compound; symmetry; theory; density of states within about 0.4 eV of the Fermi level [states/eV per atom]
Mo3N4W; P6_3mc, No. 186; AM05; 0.398